crystal, symmetry, case, functional, remark, nearest-neighbor Li-O distance (charge state +2) [angstrom], "distance of the Li atom from the lattice site, charge +2 [angstrom]"
orthorhombic ZrO2, "Pca2_1, no. 29", Li-for-Zr substitution (Li_Zr), r2SCAN, this charge state isn't settled, 1.90, 0.63